Q: What does LDA on r²SCAN+rVV10 geometries give for an unsupported (100) nanosheet comprising 6 cationic layers of antipolar Pbca-Hf0.5Zr0.5O2 (alternating Hf/Zr planes, 2 Cl substituting for each of 1 O per 27 Å² per side, indexed to a 10.0 × 5.2 × 5.1 Å cell) (remark: not checked against measurements; the bare film is only metastable)?
A: The formation energy of the Cl-substituted slab from the clean slab and HCl with loss of H2O, per O replaced by 2 Cl (negative if favourable) is -1.760 eV.